DFT results

With LAK on r²SCAN geometries, we obtain for an O atom (bonded to 3 Ga and 1 Zn; 3.27 Å from the defect) at interstitial H (charge -1; as H on metal; nearest metals Ga at 1.6 Å, Ga at 2.4 Å, Ga at 2.9 Å, Ga at 3.0 Å and Zn at 3.1 Å) in amorphous Ga-Zn oxide (Ga:Zn = 5:1) (remark: such values missed their lab check; a learned potential made the glass; usually not the lowest form at this charge) a ¹⁷O quadrupole coupling constant (C_Q) of 1.46 MHz.
With LAK on r²SCAN geometries, we obtain for an O atom (bonded to 2 Ga and 1 Zn; 2.17 Å from the defect) at an O vacancy (charge +2; the missing O was bonded to 2 Ga and 1 Zn; nearest metals Zn at 1.9 Å, Ga at 2.2 Å, Zn at 2.5 Å, Zn at 2.6 Å and Ga at 2.9 Å) in In-Ga-Zn oxide (amorphous, 1:1:2 metal atomic ratio) (remark: such values missed their lab check; a learned potential made the glass; includes a lasting rearrangement of the glass) a ¹⁷O quadrupole coupling constant (C_Q) of -4.53 MHz.
Calculations on an O atom (bonded to 2 In, 1 Ga and 1 Zn; 3.80 Å from the defect) at interstitial H (charge -1; as a hydroxyl; nearest metals In at 2.6 Å, In at 2.6 Å, Ga at 2.7 Å, Zn at 2.8 Å and In at 3.1 Å) in In-Ga-Zn oxide (amorphous, 3:1:2 metal atomic ratio) with LAK on r²SCAN geometries (remark: such values missed their lab check; a learned potential made the glass; it may ionize in a larger cell; metals trap two of the electrons, and in HSE06 such forms are almost never as stable as charge +1) yield a ¹⁷O quadrupole coupling constant (C_Q) of 3.68 MHz.
With HSE06 on r²SCAN geometries, we obtain for an O atom (bonded to 2 Ga and 2 Zn at 1.87 to 2.10 Å) in amorphous ternary oxide containing gallium and zinc in a mole ratio of 1 to 1 (quenched, defect-free, sample ID 2) (remark: such values missed their lab check; a learned potential made the glass) a ¹⁷O quadrupole coupling constant (C_Q) of 3.12 MHz.
With HSE06 on r²SCAN geometries, we obtain for an O atom (bonded to 1 Ga and 3 Zn; 3.79 Å from the defect) at an O vacancy holding one H (charge -1; as H on metal; the missing O was bonded to 2 In and 1 Zn; nearest metals In at 1.8 Å, In at 1.8 Å, Zn at 2.0 Å, Ga at 3.0 Å and Ga at 3.4 Å) in amorphous phase of InGaZnO4 (3 K/ps quench) (remark: such values missed their lab check; a learned potential made the glass; metals trap two of the electrons, and in HSE06 such forms are almost never as stable as charge +1) a ¹⁷O quadrupole coupling constant (C_Q) of -4.06 MHz.
With HSE06 on r²SCAN geometries, we obtain for an O atom (bonded to 4 In; 3.51 Å from the defect) at interstitial H (charge -1; as a hydroxyl; nearest metals In at 2.6 Å, Ga at 2.6 Å, In at 2.8 Å, In at 2.8 Å and In at 3.1 Å) in amorphous ternary oxide containing indium and gallium in a mole ratio of 3 to 1 (remark: such values missed their lab check; a learned potential made the glass; it may ionize in a larger cell; metals trap two of the electrons, and in HSE06 such forms are almost never as stable as charge +1; includes a lasting rearrangement of the glass) a ¹⁷O quadrupole coupling constant (C_Q) of 1.92 MHz.
Calculations on an O atom (bonded to 1 In and 3 Zn at 1.94 to 2.42 Å) in amorphous ternary oxide containing indium and zinc in a mole ratio of 1 to 5 (quenched, defect-free, sample ID 1) with HSE06 on r²SCAN geometries (remark: such values missed their lab check; a learned potential made the glass) yield a ¹⁷O quadrupole coupling constant (C_Q) of 4.12 MHz.
With HSE06 on r²SCAN geometries, we obtain for an O atom (bonded to 2 In and 2 Ga; 2.35 Å from the defect) at interstitial H (charge -1; as a hydroxyl; nearest metals Ga at 2.4 Å, Ga at 2.4 Å, Ga at 2.5 Å, In at 2.7 Å and In at 2.9 Å) in amorphous In-Ga-Zn oxide (In:Ga:Zn = 1:4:1) (remark: such values missed their lab check; a learned potential made the glass; metals trap two of the electrons, and in HSE06 such forms are almost never as stable as charge +1; includes a lasting rearrangement of the glass) a ¹⁷O quadrupole coupling constant (C_Q) of 1.91 MHz.
Calculations on an O atom (bonded to 2 In and 2 Zn; 3.84 Å from the defect) at interstitial H (charge -1; as H on metal; nearest metals Zn at 1.7 Å, Zn at 1.8 Å, In at 2.1 Å, In at 3.1 Å and In at 3.3 Å) in In-Ga-Zn oxide (amorphous, 2:1:1 metal atomic ratio) with HSE06 on r²SCAN geometries (remark: such values missed their lab check; a learned potential made the glass; usually not the lowest form at this charge) yield a ¹⁷O quadrupole coupling constant (C_Q) of 1.83 MHz.
Calculations on an O atom (bonded to 2 In and 2 Zn; 3.61 Å from the defect) at interstitial H (charge +1; as a hydroxyl; nearest metals Zn at 2.7 Å, In at 2.7 Å, In at 2.9 Å, Zn at 3.0 Å and In at 3.2 Å) in amorphous ternary oxide containing indium and zinc in a mole ratio of 2 to 1 with HSE06 on r²SCAN geometries (remark: such values missed their lab check; a learned potential made the glass) yield a ¹⁷O quadrupole coupling constant (C_Q) of -3.47 MHz.
With HSE06 on r²SCAN geometries, we obtain for an O atom (bonded to 2 In and 2 Zn; 3.95 Å from the defect) at an O vacancy (charge +2; the missing O was bonded to 1 In and 3 Zn; nearest metals Zn at 2.0 Å, Zn at 2.3 Å, In at 2.6 Å, Zn at 2.7 Å and Zn at 3.3 Å) in amorphous ternary oxide containing indium and zinc in a mole ratio of 1 to 3 (remark: such values missed their lab check; a learned potential made the glass; the sign means little, as η is near 1) a ¹⁷O quadrupole coupling constant (C_Q) of -2.68 MHz.
Calculations on an O atom (bonded to 2 Ga and 1 Zn; 2.94 Å from the defect) at interstitial H (charge -1; as a hydroxyl; nearest metals Ga at 2.3 Å, Ga at 2.4 Å, Ga at 2.5 Å, In at 2.5 Å and In at 2.8 Å) in In-Ga-Zn oxide (amorphous, 2:3:1 metal atomic ratio) with HSE06 on r²SCAN geometries (remark: such values missed their lab check; a learned potential made the glass; it may ionize in a larger cell; metals trap two of the electrons, and in HSE06 such forms are almost never as stable as charge +1) yield a ¹⁷O quadrupole coupling constant (C_Q) of 4.40 MHz.